{"formula": "isolated slab with 5 metal-atom layers built from bulk P21/c Hf0.5Zr0.5O2 in the (111) orientation", "case": "4 HF adsorbed on each side of the slab per 49 Å² cell, alternating Hf and Zr cation planes", "xc": "r2SCAN+rVV10", "remark": "not checked against measurements", "surface stress along the 7.29 Å cell edge (tensile positive) [N/m]": -1.14, "surface stress f_⊥ (perpendicular to the 7.29 Å cell edge, positive for tension) [N/m]": -0.69, "magnitude of the surface shear stress along the 7.29 Å cell edge [N/m]": 0.21}